DFT results

Compound	Symmetry	Functional	Absorption cross section per unit volume of a small sphere in water from 400 to 700 nm [μm²/μm³]	Absorption cross section per unit volume of a small sphere in water from 700 to 1350 nm [μm²/μm³]
Ba2Pd4CuSn3	P-4m2, no. 115	r²SCAN	30	7.0
Sr2PtAu3Al4	P-4m2, no. 115	r²SCAN	24	4.3
CaCu4Ga6	P-6m2, no. 187	r²SCAN	11	2.6
La2Ir4CuSi3	P-4m2, no. 115	r²SCAN	15	4.5
CuAu4ZnAl2	R-3m, no. 166	r²SCAN	14	3.5
Ca3Pd4Al7	C2/m, no. 12	r²SCAN	21	4.1
Mg2Rh3Te	P-3m1, no. 164	r²SCAN	17	5.5
YSb3	Pmm2, no. 25	r2SCAN+rVV10	13	3.8
La2TiPt3Ge4	P-4m2	r²SCAN	17	5.2
PaHIBr	R3m, no. 160	r2SCAN+rVV10	3.4	12
Pd3AuAl2	P2_1/m, no. 11	r²SCAN	23	3.9
Ca2Pt4Sn3Bi	P-4m2, no. 115	r²SCAN	28	5.0